DFT results

crystal, system, theory, remark, result
bare TiN(100), "reaction CF3COOH → O2CCF3* + H* (with the H going to the surface's N), 1.16 nm² cell, gas at 10 Pa", transition-state theory on optB88-vdW//r2SCAN+rVV10, r2SCAN+rVV10 missed its lab check on sticking probabilities; no saddle was found, "log₁₀ of the forward reaction rate per surface site (s⁻¹) at 250 °C, back reaction ignored 4.3"
amorphous HfO₂ surface with an OH density of 6.7 nm⁻², "reaction PhPO3H2 → C6H6O3P* + H* (by O-H scission; PhPO3H2 = phenylphosphonic acid), supercell area 1.19 nm², p_gas = 10 Pa", transition-state theory on optB88-vdW//r2SCAN+rVV10, r2SCAN+rVV10 missed its lab check on sticking probabilities; no saddle was found; one patch of a glass that a learned potential made, "log₁₀ of the forward reaction rate per surface site (s⁻¹) at 250 °C, back reaction ignored 4.3"
"dehydrated amorphous SiO₂ with 1.4 free OH groups per nm² and strained, exposed Si atoms", "reaction RuO4 → RuO4* (with its Ru=O added across a bond of the surface's Si, which opens), supercell area 1.45 nm², p_gas = 10 Pa", transition-state theory on HSE06-D3(BJ)//r2SCAN+rVV10, r2SCAN+rVV10 missed its lab check on sticking probabilities; no saddle was found; one patch of a glass that a learned potential made; the slab has a lower form, "log₁₀ of the forward reaction rate per surface site (s⁻¹) at 250 °C, back reaction ignored 4.3"
bare Mo(110) slab, "reaction MoO2Cl2 → MoO2Cl* + Cl* at a full inhibitor layer of benzaldehyde (bound by benzaldehyde → C7H5O* + ½ H2; 2.0 per nm²), supercell area 1.54 nm², p_gas = 10 Pa", transition-state theory on rev-vdW-DF2//r2SCAN+rVV10, "not checked against measurements; the inhibitors move aside, over an unknown barrier; with estimated vibrations", "log₁₀ of the forward reaction rate per surface site (s⁻¹) at 400 °C, back reaction ignored 4.1"